crystal  symmetry  system  functional  remark  result
orthorhombic antipolar Hf0.5Zr0.5O2 (space group No. 61, Pbca) containing aluminum on 6.25% of its cation sites and charge-balancing oxygen vacancies on 1.56% of its O sites  -  in-plane lattice fixed to the polar phase's (001) plane at +1% biaxial strain, most stable orientation of this phase, one Hf15Zr15Al2O63 special quasirandom structure  HSE06 on r²SCAN+rVV10 geometries  not checked against measurements  computed band gap (counting any defect levels) 5.29 eV
WN  Pm-3m  interstitial Cl diffusion, at the energy minimum Cl displaces one N atom and sits on its lattice site  PBEsol on rescaled r²SCAN geometries  not checked against measurements; the lowest interstitial has a host atom off its site, which may take a high barrier to reach; in the undisturbed crystal it would dissolve less, bind to vacancies much more strongly and perhaps move faster; a lower path may have been missed  migration barrier for diffusion in three dimensions (without zero-point energy) 4.84 eV; migration barrier for diffusion in three dimensions (with zero-point energy from r2SCAN) 4.82 eV
amorphous In-Zn oxide (In:Zn = 1:2)  -  In atom (bonded to 6 O at 2.15 to 2.28 Å), defect-free, quenched sample 5  HSE06 on r²SCAN geometries  such values missed their lab check, which had only other elements; a learned potential made the glass  quadrupole coupling C_Q of ¹¹⁵In -58 MHz
silanol-terminated SiO2 (α-cristobalite, (101) face) with 4.9 single ≡Si–OH sites per nm²  -  O atom (in FeHO; bonded to H and Fe; accepting an H bond from O) of the adsorbed product of the step O-Fe(C5H5)* + H2O → O-Fe(OH)* + CpH (earlier: FeCp2 binds at O-H and loses Cp as CpH), coverage = 0.61/nm2  PBEsol ΔSCF on r²SCAN+rVV10 geometries  its lab check passed, but had no case like this; the product may have lower forms  core-level O 1s binding energy (from the vacuum level of the adsorbate-free surface, calibrated to one measured line) 537.20 eV; core-level O 1s binding-energy shift (relative to the substrate's own line) -0.75 eV
h-BN  P6_3/mmc  Si(B)–H(i) center, at the measured lattice, charge +1, spin 1/2, about Cs symmetry, nucleus: N with 2 B at 1.43 to 1.44 Å and 1 Si at 1.69 Å, 1.69 Å from the atom with the most spin, mean of 2 alike  PBEsol on HSE06 geometries  this charge is never the stable one  isotropic ¹⁴N hyperfine coupling a 13.5 MHz; axial ¹⁴N hyperfine coupling b (A∥ = a + 2b) 2.96 MHz; quadrupole coupling eQVzz/h of ¹⁴N -1.27 MHz; net spin on the atom (in its Voronoi cell) 0.054 electrons
zinc-blende GaAs  F-43m  O on As's site next to interstitial H, charge +2, Cs symmetry, local vibrational mode: the 3rd highest of 5, a bend or wag of H across its bond to O  HSE06 at r²SCAN's lattice  -  harmonic wavenumber (64-site cell, one k-point) 552 cm-1
Pb2ZrTiO6  R3m  Co on Zr's site  r²SCAN  this charge state isn't settled  local moment on the Co atom (charge +1, in its PAW sphere) 1.20 μB; local moment on the Co atom (charge 0, in its PAW sphere) 0.82 μB; local moment on the Co atom (charge -2, in its PAW sphere) 2.63 μB; local moment on the Co atom (charge -3, in its PAW sphere) 2.13 μB
Mo  Im-3m  random distribution of Mg on the Mo sublattice, mean over directions with stationary atoms, 3.0 defects for every 100 sites of the host lattice  r²SCAN + Kubo-Greenwood on PBEsol geometries  -  residual resistivity 16.4 μΩ cm; residual resistivity per defect concentration 5.5 μΩ cm per % of sites